Simulation summary

formula; space group; system; measured; method; remark; formation energy per atom [eV per atom]
PdNiSi₂; Pmn2₁; -; -; SevenNet-l3i5 (machine-learned potential); -; -0.49
Sn₅CGe₄; Imm2; -; -; PBE; doubtful: it includes the strain energy of another functional's geometry; 0.32
In₄Ga₂As₅P; Cm; -; -; PBEsol; doubtful: it relaxed to a cell whose proportions differ from the given one's by over 8%; -0.23
ordered Ta₀.₅Nb₀.₅WS₄; Pmm2; -; -; PBE+D3(BJ); -; -1.06
Ba2ZrTiO6; P4mm; -; -; PBEsol; doubtful: it includes the strain energy of another functional's geometry; -3.30
Co3Pt2Ni3; Pmmm; -; -; MACE-MPA-0 (machine-learned potential); -; -0.06
ScGaS₃; P3m1; -; -; PBE+D3(BJ); -; -1.41
ordered KAl₀.₅In₀.₅Te₂; I-42m; -; -; PBE+D3(BJ); -; -0.76
HfPtS₂Te₂; Pm; 2D sheet, 1L nanosheet; -; rev-vdW-DF2; -; -0.74
ordered Ga₀.₅Al₀.₅N; P3m1; -; -; PBEsol; -; -1.07
SnGe2Si2; R3m; -; -; PBE; -; 0.09
NaBiSO; I4₁md; -; -; PBE; -; -0.91
ordered ZnSn₀.₅Ge₀.₅O₃; R3; -; -; PBEsol; -; -1.50
ordered In₀.₄Ga₀.₆P₀.₄Sb₀.₆; Imm2; -; -; PBEsol; -; -0.16
BaNbO₃; P6₃/mmc; -; -; AM05; -; -2.95
thortveitite (scandium disilicate); -; -; -; r²SCAN; doubtful: it includes the strain energy of another functional's geometry; -3.48
SrScSi₄; I-4m2; -; -; LDA; doubtful: it includes the strain energy of another functional's geometry; -0.39
CsRbZrF6; P-3m1; -; -; r²SCAN; -; -3.70
ordered Zr₀.₂₅Hf₀.₅Ti₀.₂₅N; Cm; -; -; PBE; -; -1.86
L12 AuAg₃; -; -; -; PET-OMAD-S (machine-learned potential); -; -0.04
moganite (silica); -; -; SiO2 (phase not stated): formation enthalpy -3.146 eV/atom (298 K); MACE-MPA-0 (machine-learned potential); -; -2.97
Al3In2GaTe3Se3; -; sheet; -; r²SCAN; -; -0.61
Zr₂Nb₃Si₂N₃; Cm; -; -; MACE-MPA-0 (machine-learned potential); -; -0.89
Ir₂B₃; C2/m; -; -; PET-MAD-S 1.6 (machine-learned potential); -; -0.08
ordered W₀.₅Mo₀.₅SSe; Pm; 2D sheet, 1L nanosheet; -; LDA; doubtful: it includes the strain energy of another functional's geometry; -0.82
ordered In₀.₅Ga₀.₅S₀.₅Se₀.₅; Pm; -; -; r2SCAN+D4; doubtful: it includes the strain energy of another functional's geometry; -0.70
antimony telluride; Pnma; 2D sheet, 1L nanosheet; -; r2SCAN+D3(BJ); doubtful: it includes the strain energy of another functional's geometry; -0.01
TiTaNbMo₃; Cmm2; -; -; PBE; doubtful: it includes the strain energy of another functional's geometry; -0.04
LaIn₃; Pm-3m; -; formation enthalpy -49.94 kcal/mol (AuCu3 type, 298 K, DTA); vdW-DF-C09; doubtful: it includes the strain energy of another functional's geometry; -0.49
manganese selenide; Fm-3m; -; MnSe (α, Fm-3m): formation enthalpy -171.5 kJ/mol (298.15 K); MACE-MPA-0 (machine-learned potential); -; -0.38
InGa₅As₂PSb₃; Cm; -; -; LDA; doubtful: it includes the strain energy of another functional's geometry; -0.17
ordered Ta₀.₂₅Nb₀.₇₅As₀.₂₅P₀.₇₅; Pmm2; -; -; PBEsol; doubtful: it includes the strain energy of another functional's geometry; -0.98